* intermetallic CoPtPdNi₅ in P4/mmm, no. 123, -1% [110] uniaxial strain: GGA-PBEsol mean transverse normal strain 0.334 %
* EuAgTeF in P4/nmm, no. 129, +1.5% [110] uniaxial strain: GGA-PBEsol mean transverse normal strain -0.534 %
* Pb4STe3 in P4/mmm, -1% uniaxial strain along [001]: HSE06 mean transverse normal strain 0.057 %
* intermetallic LuNi₅ in P6/mmm, no. 191, +2% [0001] uniaxial strain: GGA-PBEsol mean transverse normal strain -0.490 %
* calcite-type iron(III) borate in R-3c, no. 167, +1% [0001] uniaxial strain: r²SCAN mean transverse normal strain -0.205 %
* β-CuCNS in R3m, -0.8% uniaxial strain along [11-20]: HSE06 mean transverse normal strain 0.097 %
* InSiO₃ in P-31m, no. 162, -1% [1-100] uniaxial strain: HSE06 mean transverse normal strain 0.310 %
* zircon scandium orthovanadate, -1.2% [001] uniaxial strain: HSE06 mean transverse normal strain 0.382 %